Simulation summary

At the rev-vdW-DF2 level, monoclinic AuIn (space group #11) shows a D(E) averaged from about 0.2 eV below to about 0.2 eV above E$_{F}$ of 0.300 states/eV per atom and a mean magnitude of the group velocity on the Fermi surface of 10.90 10⁵ m/s.